Computed values

1. orthorhombic Cu3Co4ZrO12 (Immm): r2SCAN+U electrons per atom (filled shells, Cu 3d) 9.1, band centre from the Fermi level (filled shells, Cu 3d) -4.44 eV, electrons per atom (filled shells, Co 3d) 7.1, band centre from the Fermi level (filled shells, Co 3d) -3.29 eV, electrons per atom (filled shells, Zr 4d) 1.7, band centre from the Fermi level (filled shells, Zr 4d) -4.11 eV
2. tetragonal La3MgIn12 (P4/mmm): r2SCAN volume 26.4 Å³ per atom
3. V6FeCo (Pm-3): r2SCAN states at the Fermi level per eV per atom of its element (V 3d) 0.60, states at the Fermi level per eV per atom of its element (Fe 3d) 0.57, states at the Fermi level per eV per atom of its element (Co 3d) 0.55
4. orthorhombic CuScSnS4 (Imma): r2SCAN quadrupole coupling size (Sc) 6.54 MHz, highest NQR line (Sc) 1.35 MHz, field gradient Vzz (Sn) -2.49 ×10²¹ V/m², field gradient's asymmetry (Sn) 0.40
5. tetragonal La3ScIn12 (P4/mmm): r2SCAN resistivity times mean free path along worst axis 15.1 ×10⁻¹⁶ Ω m²
6. monoclinic PtSeO3 (C2/m): r2SCAN + SOC valence spin splitting 0.00 meV, valence spin splitting coefficient α 0.00 eV Å, conduction spin splitting 0.00 meV, conduction spin splitting coefficient α 0.00 eV Å
7. tetragonal VFeAl (I4mm): r2SCAN interband ε2 (0.5 eV) 26, interband ε2 (0.75 eV) 40, interband ε2 (1 eV) 38, interband ε2 (1.25 eV) 17, interband ε2 (1.5 eV) 24, interband ε2 (2 eV) 21
8. hexagonal TaMoSi (P-62m): r2SCAN states at Fermi level with spin-orbit coupling 0.31 per eV per atom
9. orthorhombic Ba2MnO4 (Pnma): r2SCAN+U energy above hull 89 meV/atom, density 5.61 g/cm³
10. orthorhombic Ba2In2Se5 (Pbca): HSE06 calculated band gap 2.36 eV
11. monoclinic lithium iron orthosilicate (Li2FeSiO4) (P2_1/c): r2SCAN+U largest spin moment within a sphere 3.33 μB, best other order less best altermagnet -3.7 meV per magnetic atom
12. tetragonal Au6InSn (P4/mmm): r2SCAN colour CIELAB (L*) 88, colour CIELAB (a*) 3, colour CIELAB (b*) 10, colour CIELAB (C*) 10
13. Y3Mg3PdZn2 (P-62m): r2SCAN energy of formation -0.43 eV per atom
14. BaHfTe3 (Pnma): r2SCAN+rVV10 band centre from the valence band top (filled shells, Te 5p) -2.54 eV
15. tetragonal TiNbMn2 (P4/mmm): r2SCAN mean Bader basin volume (Ti) 10.0 Å³, mean Bader basin volume (Nb) 14.3 Å³, mean Bader basin volume (Mn) 15.3 Å³
16. La4Ni2InB6 (R-3m): r2SCAN calculated band gap 0.00 eV
17. cubic Mg2IrPd (Fm-3m): r2SCAN states at the Fermi level per eV per atom of its element (Ir 5d) 0.63, states at the Fermi level per eV per atom of its element (Pd 4d) 0.24
18. Ba2ZnO3 (C2/c): GW (G0W0@r2SCAN) calculated least direct gap 5.01 eV, quasiparticle weight at valence top 0.75, quasiparticle weight at conduction bottom 0.83, calculated band gap with spin-orbit coupling 4.95 eV, calculated least direct gap with spin-orbit coupling 5.01 eV
19. hexagonal Sr3Te2O9 (P6_3/mmc): r2SCAN bulk over shear modulus 2.50, longitudinal sound speed 4.67 km/s, transverse sound speed 2.39 km/s, mean sound speed 2.67 km/s, Debye temperature 331 K, minimum lattice thermal conductivity 0.91 W/(m K)
20. monoclinic magnesium metavanadate (MgV2O6) (P2_1): r2SCAN shifted to the HSE06 gap refractive index at long wavelengths 2.30, electronic permittivity 5.31, refractive index at 589 nm 2.44, birefringence at long wavelengths 0.296, birefringence at 589 nm 0.387, Abbe number 12
21. monoclinic nickel(II) thiocyanate (Ni(SCN)2) (C2/m): r2SCAN+rVV10 elastic constant (C46) 1.6 GPa
22. orthorhombic BiSbTe (Pnma): r2SCAN+rVV10 reflectance (450 nm) 57 %, reflectance (550 nm) 55 %, reflectance (633 nm) 57 %, reflectance (650 nm) 57 %
23. trigonal CoN2F2 (P-3m1): r2SCAN+rVV10 net moment 0.00 μB per atom
24. tetragonal Th2ScNi2 (P4/mbm): r2SCAN interband ε2 (3 eV) 18, interband ε2 (5 eV) 9.1